First-principles data

According to r2SCAN+rVV10, a top Ga atom (originally bonded to 6 F) carrying 3 acac (the surface has 3 F fewer) on GaF<sub>3</sub> (01-12) facet at its site of sixfold coordination (2.01 nm² surface cell) (remark: a state may be metastable) has a QTAIM charge of the Ga atom of 2.10 e, a Σq_Bader over the ligands of -1.63 e, an outward relaxation of the Ga atom of 1.65 Å, a shortest bond distance from the Ga atom to the surface of 1.92 Å and a number of surface bonds retained by the Ga atom of 2.